Computed values

hexagonal Sc3PdAl3Sn2 (space group #189)
functional: DFT-r2SCAN
bulk modulus: 93 GPa

triclinic C40H24S2 (space group #2)
functional: r2SCAN+rVV10
bulk modulus: 12 GPa

CoRh2Ge4 (space group C2/m)
functional: DFT-r2SCAN
bulk modulus: 126 GPa

monoclinic C4H5AgN2 (space group #14)
functional: r2SCAN+rVV10
bulk modulus: 24 GPa

monoclinic SrPdAu11 (space group #12)
functional: DFT-r2SCAN
bulk modulus: 123 GPa

Mg3Rh4Ge (space group P4/mmm)
functional: DFT-r2SCAN
bulk modulus: 152 GPa

hexagonal Ti3SiN2 (space group #194)
functional: DFT-r2SCAN
bulk modulus: 219 GPa

TiNiSi-type DyPdAl
functional: DFT-r2SCAN
bulk modulus: 105 GPa

tetragonal LaAgCu2F8 (space group #82)
functional: DFT-r2SCAN
bulk modulus: 53 GPa

monoclinic Ta2SeS2 (space group #11)
functional: DFT-r2SCAN
bulk modulus: 88 GPa

Ba5Si4 (space group C2/m)
functional: DFT-r2SCAN
bulk modulus: 29 GPa

monoclinic MnIr2 (space group #8)
functional: DFT-r2SCAN
bulk modulus: 252 GPa